Simulation summary

1. amorphous phase of In-Ga-Zn-O with 2:1:1 cation stoichiometry, O atom (neighbours Zn at 1.95 Å (which has 4 O), In at 2.16 Å (6 O), In at 2.18 Å (6 O), In at 2.24 Å (5 O)), quenched structure 6, no defects, broadening of 1 eV, energy axis shifted so the ZnO peak matches experiment: LAK with a full core hole on r²SCAN geometries (remark: not checked against measurements; a learned potential made the glass) peak cross-section of the O K-edge absorption (1st of 4 peaks) 0.90 Mb, peak cross-section of the O K-edge absorption (2nd of 4 peaks) 0.81 Mb, peak cross-section of the O K-edge absorption (3rd of 4 peaks) 0.66 Mb, peak cross-section of the O K-edge absorption (4th of 4 peaks) 0.35 Mb
2. amorphous Ga-Zn-O with Ga:Zn = 1:5, O atom (neighbours Ga at 1.89 Å (which has 4 O), Zn at 2.00 Å (4 O), Zn at 2.03 Å (4 O), Zn at 2.11 Å (5 O)), quenched structure 3, no defects, broadening of 1 eV, energy axis shifted so the ZnO peak matches experiment: r²SCAN with half a core hole (remark: not checked against measurements; a learned potential made the glass) peak cross-section of the O K-edge absorption (1st of 2 peaks) 1.37 Mb, peak cross-section of the O K-edge absorption (2nd of 2 peaks) 0.67 Mb
3. amorphous Ga-Zn oxide (Ga:Zn = 2:1), O atom (neighbours Ga at 1.84 Å (which has 3 O), Zn at 1.86 Å (3 O), Zn at 1.93 Å (4 O); 2.34 Å from the defect) at an O vacancy (charge 0; the missing O was bonded to 2 Ga and 1 Zn; nearest metals Ga at 1.5 Å, Ga at 1.6 Å, Zn at 2.4 Å, Zn at 3.1 Å and Ga at 3.2 Å), 1 eV broadening, energy scale calibrated to ZnO's measured peak: r²SCAN with half a core hole (remark: not checked against measurements; a learned potential made the glass) peak cross-section of the O K-edge absorption (1st of 2 peaks) 1.06 Mb, peak cross-section of the O K-edge absorption (2nd of 2 peaks) 0.66 Mb
4. amorphous Ga-Zn-O with Ga:Zn = 5:1, O atom (neighbours Ga at 1.86 Å (which has 4 O), Ga at 1.87 Å (5 O), Ga at 1.87 Å (5 O)), quenched structure 1, no defects, broadening of 1 eV, energy axis shifted so the ZnO peak matches experiment: LAK with a full core hole on r²SCAN geometries (remark: not checked against measurements; a learned potential made the glass) peak cross-section of the O K-edge absorption (1st of 3 peaks) 1.17 Mb, peak cross-section of the O K-edge absorption (2nd of 3 peaks) 1.22 Mb, peak cross-section of the O K-edge absorption (3rd of 3 peaks) 0.39 Mb